Simulation summary

Task: estimate the r²SCAN+rVV10 result for LaBr2Cl [P2_1/m].
Answer: 5d-projected electron count per La site in the occupied bands 1.6, 4f-projected electron count per La site in the occupied bands 0.2, occupied La 4f band centre relative to the VBM -1.34 eV, 4p-projected electron count per Br site in the occupied bands 5.4, occupied Br 4p band centre relative to the VBM -1.41 eV and 3p-projected electron count per Cl site in the occupied bands 5.4

Q: What does r²SCAN+rVV10 give for NaAu3HfTe4 [P-43m]?
A: The 5d-projected electron count per Au site in the occupied bands is 9.8, the occupied Au 5d band centre relative to the VBM is -3.93 eV, the 5d-projected electron count per Hf site in the occupied bands is 3.1, the occupied Hf 5d band centre relative to the VBM is -2.77 eV, the 5s-projected electron count per Te site in the occupied bands is 1.8 and the occupied Te 5s band centre relative to the VBM is -11.61 eV.

Q: What does DFT (r2SCAN) give for Na4CePu3S8 [R-3m]?
A: The 3p-projected electron count per S site in the occupied bands is 4.7 and the occupied S 3p band centre relative to the VBM is -3.26 eV.

Task: estimate the DFT (r2SCAN) result for VCrInC [P-3m1].
Answer: 3d-projected electron count per V site in the occupied bands 3.9, normalized first moment of the occupied V 3d projected density of states about EF -2.46 eV, 3d-projected electron count per Cr site in the occupied bands 4.9, normalized first moment of the occupied Cr 3d projected density of states about EF -2.52 eV, 5s-projected electron count per In site in the occupied bands 1.1 and normalized first moment of the occupied In 5s projected density of states about EF -5.95 eV

Task: estimate the r²SCAN+U result for Mn2P5O16 [P2/c].
Answer: 3d-projected electron count per Mn site in the occupied bands 4.8, occupied Mn 3d band centre relative to the VBM -4.75 eV, 3p-projected electron count per P site in the occupied bands 1.0, occupied P 3p band centre relative to the VBM -6.72 eV, 2p-projected electron count per O site in the occupied bands 4.9 and occupied O 2p band centre relative to the VBM -4.35 eV

Q: What does DFT (r2SCAN) give for Ba2Zn3InAl4 [P-4m2]?
A: The 5p-projected electron count per Ba site in the occupied bands is 6.0, the normalized first moment of the occupied Ba 5p projected density of states about EF is -13.30 eV, the 3d-projected electron count per Zn site in the occupied bands is 10, the normalized first moment of the occupied Zn 3d projected density of states about EF is -7.29 eV, the 5s-projected electron count per In site in the occupied bands is 1.1 and the normalized first moment of the occupied In 5s projected density of states about EF is -6.01 eV.

Task: estimate the r²SCAN+U result for BiMn3O8 [P4_332].
Answer: 6s-projected electron count per Bi site in the occupied bands 1.6, occupied Bi 6s band centre relative to the VBM -8.41 eV, 6p-projected electron count per Bi site in the occupied bands 1.1, occupied Bi 6p band centre relative to the VBM -3.93 eV, 3d-projected electron count per Mn site in the occupied bands 4.8 and occupied Mn 3d band centre relative to the VBM -3.83 eV

Task: estimate the DFT (r2SCAN) result for K2Tl2OsO6 [C2/m].
Answer: 5d-projected electron count per Os site in the occupied bands 4.7, occupied Os 5d band centre relative to the VBM -5.99 eV, 2p-projected electron count per O site in the occupied bands 4.8 and occupied O 2p band centre relative to the VBM -2.85 eV

Q: What does r²SCAN+rVV10 give for HgB2F6 [C2/c]?
A: The 5d-projected electron count per Hg site in the occupied bands is 10, the occupied Hg 5d band centre relative to the VBM is -4.54 eV, the 2p-projected electron count per B site in the occupied bands is 0.8, the occupied B 2p band centre relative to the VBM is -8.63 eV, the 2p-projected electron count per F site in the occupied bands is 5.5 and the occupied F 2p band centre relative to the VBM is -7.17 eV.

Q: What does DFT (r2SCAN) give for La3Au5 [Fdd2]?
A: The 5d-projected electron count per La site in the occupied bands is 2.2, the normalized first moment of the occupied La 5d projected density of states about EF is -2.71 eV, the 4f-projected electron count per La site in the occupied bands is 0.2, the normalized first moment of the occupied La 4f projected density of states about EF is -2.53 eV, the 5d-projected electron count per Au site in the occupied bands is 9.6 and the normalized first moment of the occupied Au 5d projected density of states about EF is -4.93 eV.

Q: What does DFT (r2SCAN) give for Hf3NiPd3As4 [Pm]?
A: The 5d-projected electron count per Hf site in the occupied bands is 3.1, the normalized first moment of the occupied Hf 5d projected density of states about EF is -3.29 eV, the 3d-projected electron count per Ni site in the occupied bands is 8.9, the normalized first moment of the occupied Ni 3d projected density of states about EF is -2.08 eV, the 4d-projected electron count per Pd site in the occupied bands is 9.2 and the normalized first moment of the occupied Pd 4d projected density of states about EF is -3.82 eV.

Task: estimate the DFT (r2SCAN) result for La2Pt3Al4Si2 [Cmmm].
Answer: 3p-projected electron count per Al site in the occupied bands 2.1, normalized first moment of the occupied Al 3p projected density of states about EF -3.57 eV, 3p-projected electron count per Si site in the occupied bands 2.8 and normalized first moment of the occupied Si 3p projected density of states about EF -3.14 eV